Calculations on the (10-10) SrNiH3 surface in P63/mmc (no spin) with r²SCAN yield a specific surface energy of 0.73 J m⁻².